## Ni5As [C2/m], Sb substituting for As, 1 in 6
r²SCAN results
N(E) within ~0.4 eV of EF: 1.249 states/eV per atom

## β-Ti3Au [Pm-3n], Ta substituting for Au, 1 in 8
SCAN+rVV10 results
N(E) within ~0.4 eV of EF: 1.139 states/eV per atom

## GaTa4P [P4/mcc, No. 124], lead atom occupying a gallium lattice site, 1 out of 4
SOGGA results
N(E) within ~0.4 eV of EF: 0.533 states/eV per atom

## Sn2Ge3C [Cm, No. 8], neutral carbon vacancy, 30 atoms per supercell
SOGGA results
N(E) within ~0.4 eV of EF: 0.265 states/eV per atom